DFT results

Compound, Theory, Shortest nearest-neighbour distance across the interface [Å]
α-Ta(110) deposited on skutterudite IrSb3(110), r2SCAN+rVV10, 2.66
cubic Si(111) deposited on trigonal Tm2O2S(0001), r2SCAN+rVV10, 1.73